DFT results

TiSi2 (Fddd), zinc-for-silicon substitution (Zn_Si), with a the shortest axis and c the longest
functional: PBEsol
remark: not checked against measurements
formation energy above that of the most favorable Zn site, at the Ti-rich extreme where the formation energy of a native defect falls to zero: 0.00 eV
formation energy above that of the most favorable Zn site, at the Si-rich extreme where the formation energy of a native defect falls to zero: 2.01 eV
relative formation energy of Zn (most stable site = 0) at chemical potentials midway between the two limits: 0.00 eV

CoSi (P213), zinc-for-cobalt substitution (Zn_Co)
functional: PBEsol
remark: not checked against measurements
formation energy above that of the most favorable Zn site, at the Co-rich extreme where the formation energy of a native defect falls to zero: 3.20 eV
formation energy above that of the most favorable Zn site, at the Si-rich extreme where the formation energy of a native defect falls to zero: 0.00 eV
relative formation energy of Zn (most stable site = 0) at chemical potentials midway between the two limits: 1.16 eV

CoSi2 (Fm-3m), zinc-for-silicon substitution (Zn_Si)
functional: r²SCAN
remark: not checked against measurements
formation energy above that of the most favorable Zn site, at the Co-rich extreme where the formation energy of a native defect falls to zero: 0.00 eV
formation energy above that of the most favorable Zn site, at the Si-rich extreme where the formation energy of a native defect falls to zero: 1.06 eV
relative formation energy of Zn (most stable site = 0) at chemical potentials midway between the two limits: 0.35 eV